Calculated properties

compound  space group  system  functional  remark  result  observed
PdNiGe2 (010)  Pmn21, #31  5.6 Å slab  optB86b-vdW  -  workfunction 4.7 eV  -
TiS2 (titanium disulfide)  P-3m1, #164  ultrathin sheet, 2-layer-thick film  LDA  -  energy of cleavage 0.4 J/m2  -
ordered HfS1.5Se0.5  Cm, #8  ultrathin sheet, 1 layer thick  LDA  doubtful  E_vac − E_VBM 6.3 eV  -
InGaAlSb3 (11-20)  P3m1, #156  9.0 Å slab  PBE  -  E_vac − E_VBM 4.7 eV  -
TiNbSi4  Amm2  Ge substituting for Si (site 4 of 4), 5% Ge  PBEsol  -  lattice constant a 3.580 Å; length of lattice vector b 3.532 Å; unit cell dimension c 13.63 Å; doped-site bond distance d_avg, averaged over the 8 nearest neighbours 2.616 Å; relative change in mean atomic volume 0.655 %  -
dhcp cobalt (10-10)  -  8.6 Å slab  LDA  -  magnetic moment 1.6 μB per atom  -
InGaAl2Sb4  Cm  (010) surface, 11.0 Å film  PBEsol  -  electron affinity 4.2 eV  -
AgIn  -  (100)-cut slab, ≈7-Å-thick layer, indices in the ordered crystal's lattice basis  PBE  -  lattice constant a 3.588 Å; length of lattice vector b 4.964 Å; average distance from each atom to its closest neighbor 2.960 Å; separation of the outermost nuclei along the surface normal 5.339 Å  -
Ta2ZnS4  P-3m1, #164  ultrathin sheet, 2-layer-thick film  PBE+D3(BJ)  -  average distance from each atom to its closest neighbor 2.474 Å; separation of the outermost nuclei along the surface normal 21.35 Å; mean interlayer distance 12.05 Å  -
WMo2S6  Cm, #8  Bi substitutional on Mo (site 2 of 2), 1 of 6 replaced  LDA  doubtful  total spin moment m_s of the cell 0.000 μB; largest local magnetic moment (spin contribution) 0.000 μB  -
CrWMo2O12  P1, #1  -  PBEsol  -  mass density 4.839 g/cm3; average distance from each atom to its closest neighbor 1.742 Å; lattice constant a 3.928 Å; length of lattice vector b 7.255 Å; unit cell dimension c 7.463 Å; W–neighbour distance averaged over the 6 closest atoms 1.937 Å  -
Pb3Cd2S3Te2  R3m, #160  -  PBEsol  -  lattice constant a 4.203 Å; unit cell dimension c 51.09 Å; mass density 7.635 g/cm3; average distance from each atom to its closest neighbor 2.905 Å; minimum interatomic distance 2.786 Å  -
ordered Ta0.5Nb0.5P  P1, #1  -  HSE06  -  computed energy gap between occupied and unoccupied states 0.030 eV  -
wurtzite cadmium sulfide (10-10)  P63mc, #186  18.2 Å slab  PET-OMat-S (machine-learned potential)  -  surface energy σ 0.3 J/m2  -
YTeF  P4/nmm, #129  -  PET-MAD-S 1.6 (machine-learned potential)  -  cell volume per atom 21 Å3/atom  -
ordered Ge0.5Si0.5O2  C2221, #20  neutral Si vacancy, 24-atom supercell  PBEsol  -  computed largest gap near E_F 2.175 eV; computed energy gap between occupied and unoccupied states 1.114 eV  -
ordered Rb0.5K0.5Cl  P4/mmm, #123  -  MACE-MPA-0 (machine-learned potential)  -  ΔE_f -2.0 eV atom⁻¹  -
Ti2NbN3 (001)  I4/mmm, #139  6.4 Å slab  LDA  -  workfunction 3.5 eV  -
GeSi2  P-3m1, #164  neutral interstitial F, 24-atom cell, Si-rich growth conditions  WC  doubtful: it includes the strain energy of another functional's geometry  E_f -1.7 eV  -
Sc2AlRu3  P-3m1, #164  -  PET-MAD-S 1.6 (machine-learned potential)  -  shear modulus (VRH average) 64.26 GPa; E_VRH 169.3 GPa; highest Γ-point phonon frequency of the simulation cell 276.9 cm^-1; enthalpy of mixing ΔH_mix from the Pm-3m end members ScRu and AlRu 12.85 meV atom⁻¹; Poisson's ratio (Voigt–Reuss–Hill average) 0.317; longitudinal wave velocity of the polycrystalline aggregate 5.627 km s⁻¹  -
Sn3CGe2  P3m1, #156  -  PBE  doubtful: it includes the strain energy of another functional's geometry  ΔE_f 0.5 eV atom⁻¹  -
TaNbN  Cm, #8  -  LDA  doubtful: the average over energy may be far from the value at the Fermi level itself, and can even change the other way  near-Fermi-level density of states (DOS, window half-width ≈ 0.4 eV) 0.390 states/eV per atom  -
ordered Ba0.25Sr0.75Cl2  Pm-3m, #221  -  PBEsol  -  mass density 3.316 g/cm3; average distance from each atom to its closest neighbor 3.017 Å; lattice constant a 6.996 Å; Sr–neighbour distance averaged over the 8 closest atoms 3.010 Å; Ba–neighbour distance averaged over the 8 closest atoms 3.088 Å  -
CuO (cupric oxide)  P42/mmc, #131  (101) facet, 5.1 Å slab  PET-OMat-S (machine-learned potential)  -  surface energy σ 0.5 J/m2  -
Al6As4SbP  Cm, #8  -  PBE+D3(BJ)  doubtful  m_e* 0.33 mₑ  -
Sr3HfTaNbO9  Amm2, #38  -  rSCAN  -  computed band gap 0.0 eV  -
BN (boron nitride)  P-6m2, #187  ultrathin sheet, 3-layer-thick film  r2SCAN  -  electron affinity 1.0 eV  BN (cubic, F-43m): electron affinity = -0.3 eV
Pb4SnSe3Te2 (11-20)  R3m, #160  8.9 Å slab  HSEsol  -  E_vac − E_VBM 5.1 eV  -
Hf3ZrS7Se  P1, #1  Nb substitutional on Hf (site 2 of 3), 1 of 6 replaced  PET-OMat-S (machine-learned potential)  doubtful: it includes the strain energy of another functional's geometry  ΔE_sub 2.3 eV  -
WSeS (tungsten sulfoselenide)  C2/m, #12  ultrathin sheet, 2-layer-thick film  HSE06@PBE  -  E_vac − E_VBM 5.3 eV  -
rock-salt bismuth monoselenide  -  -  PBEsol  -  lattice constant a 6.058 Å; mass density 8.601 g/cm3; average distance from each atom to its closest neighbor 3.029 Å; Bi–neighbour distance averaged over the 6 closest atoms 3.029 Å  a = 5.99 Å (halite, 298 K); BiSe (nevskite, P-3m1): density = 8.31 g/cm³
MgScGaO4  R3m  -  PBE  doubtful  hole effective mass (harmonic mean over directions) 1.500 mₑ  -